Computed values

La2PtGa7 (P-4m2)
functional: r2SCAN
mean Bader basin volume (La): 22.8 Å³
mean Bader basin volume (Pt): 24.6 Å³
mean Bader basin volume (Ga): 18.5 Å³

Na2Ni3O7 (P-1)
functional: r²SCAN+U
mean Bader basin volume (Na): 8.7 Å³
mean Bader basin volume (Ni): 6.7 Å³
mean Bader basin volume (O): 13.0 Å³